Computed values

HgSnS2 (space group R-3m) was studied in HISS, where its electronic density of states near the Fermi level (within about 0.2 eV) equals 0.042 states/eV per atom.

Within HSE06, ScHfSnN (space group P-3m1) is found to have an electronic density of states near the Fermi level (within about 0.2 eV) of 0.261 states/eV per atom.

Within PBEsol, SrIrCuZn (space group R3m) is found to have an in-plane ρλ product of 15.56 10⁻¹⁶ Ω m², a polycrystalline Poisson's ratio ν (Hill average) of 0.315, a polycrystalline longitudinal sound velocity of 3.696 km/s, a polycrystalline transverse sound velocity of 1.920 km/s and a Debye temperature from elastic wave velocities of 232.8 K.

Zr4Hf4SiGe3 (space group I4mm) was studied in PBEsol, where its minimum optical phonon frequency ω_min at the Γ point (imaginary modes negative) equals 58.23 cm⁻¹.

Within HSE06, Ga6Sb5N (space group P31m) (remark: doubtful: it includes the strain energy of another functional's geometry) is found to have a ΔE_mix vs. P63mc GaN and P63mc GaSb of 139.3 meV per atom.

Pb4O2F2IBr (space group Cmm2) was studied in SevenNet-0+D3(BJ) (machine-learned potential), where its bulk modulus K equals 32 GPa.

Within PBEsol, MgSnN2 (space group I-42d) (remark: doubtful) is found to have an ε(0) of 10.5.

BaZnGa (space group P-6m2) was studied in HISS (remark: without LO-TO splitting), where its highest-frequency Γ mode without LO–TO splitting equals 163 cm⁻¹.

RhCu2Al4 (space group R-3m) was studied in r2SCAN, where its calculated density equals 5.616 g/cm^3, its mean NN distance equals 2.476 Å, its lattice parameter along the a axis equals 4.164 Å, its lattice constant c equals 19.96 Å and its Cu-site bond length averaged over the 11 nearest neighbours equals 2.638 Å.

Within PBEsol, Hf2GaC (space group R-3m) is found to have an average volume per atom of 15.8 Å³/atom.

Dy2O2Se (space group P-3m1) was studied in r2SCAN, where its net spin moment equals 2.00 Bohr magnetons per atom.

Within r2SCAN, SiC3 (space group P31m) is found to have an average volume per atom of 8.0 Å³/atom.

Cs4Au2PAs (space group Amm2) was studied in PET-MAD-S 1.6 (machine-learned potential), where its bulk modulus K equals 18 GPa.

Within r2SCAN, MgZnHg4Se4Te2 (space group Cm) (at 8 GPa) is found to have a minimum optical phonon frequency ω_min at the Γ point (imaginary modes negative) of 18.69 cm⁻¹.

TaS2 (space group R-3m) was studied in vdW-DF2, where its electronic density of states near the Fermi level (within about 0.2 eV) equals 0.650 states/eV per atom and its average electron speed at the Fermi level equals 4.289 10⁵ m/s.

Within PBEsol, Mg6ZnO7 (space group R-3m) is found to have an E_form of -2.62 eV/atom.

ScHfIr2 (space group I4/mmm) was studied in r2SCAN, where its in-plane ρλ product equals 33.58 10⁻¹⁶ Ω m² and its ρ × λ parallel to the c axis equals 6.309 10⁻¹⁶ Ω m².

K2MgCdP2 (space group P-4m2) was studied in PBEsol, where its calculated smallest valence-to-conduction band gap at the same k-point equals 1.012 eV.

Within r²SCAN+D3(BJ), In4PAsSb2 (space group I-4) (remark: doubtful: the gap is so narrow that the bands may be inverted) is found to have a CBM effective mass of 0.02 mₑ.

Sn4PbSi3 (space group R3m) was studied in r2SCAN, where its calculated density equals 5.317 g/cm^3, its mean NN distance equals 2.609 Å, its lattice parameter along the a axis equals 4.382 Å, its lattice constant c equals 43.18 Å and its Pb-site bond length averaged over the 4 nearest neighbours equals 2.737 Å.

Within r²SCAN+D4, KH2N (space group P21/m) is found to have an ε(0) of 11.1.

Within PBEsol, NaCaScF6 (space group P3) is found to have a calculated smallest valence-to-conduction band gap at the same k-point of 6.506 eV.

V4SiGe3 (space group R3) was studied in HSE06, where its electronic density of states near the Fermi level (within about 0.4 eV) equals 0.383 states/eV per atom, its G_VRH equals 55.13 GPa, its polycrystalline Young's modulus (Hill) equals 150.3 GPa, its maximum phonon frequency at Γ (simulation cell) equals 440.8 cm⁻¹, its ΔE_mix vs. P213 VGe and P213 VSi equals 7.143 meV per atom and its polycrystalline Poisson's ratio ν (Hill average) equals 0.363.

Pb6S5Te (space group C2/m) was studied in r2SCAN, where its average volume per atom equals 28.0 Å³/atom.

Within HSE06, LaFeGe3 (space group I4mm) is found to have a calculated E_gap of 0.00 eV.

Within PET-OMat-S (machine-learned potential), LaAuNiZn (space group R3m) is found to have an E_form of -0.50 eV/atom.

hexagonal MnCoGe (space group P63/mmc) (-1.5% [11-20] uniaxial strain) was studied in PBEsol+DMFT, where its max. long-lived d moment (PM state) equals 3.119 μB and its instantaneous d-shell moment (maximum over sites) equals 3.365 μB.

Within PBEsol, BaSrCa2P2O (space group I4mm) (-1% [001] uniaxial strain) is found to have a strain energy per atom of 0.677 meV per atom and a uniaxial stress (+ tensile, − compressive) of -0.925 GPa.

CsNaHgSe2 (space group I-4m2) was studied in r2SCAN, where its harmonic mean of the directional hole effective masses equals 0.421 mₑ.

Within HSE06, V4InGa (space group C2/m) is found to have an electronic density of states near the Fermi level (within about 0.2 eV) of 0.440 states/eV per atom.

GeSb (space group Fm-3m) (keeping the AuSb lattice) was studied in PBEsol, where its bulk resistivity at room temperature equals 7.2 μΩ-cm.

Ti2Li (space group I4/mmm) was studied in HSE06, where its calculated E_gap equals 0.00 eV.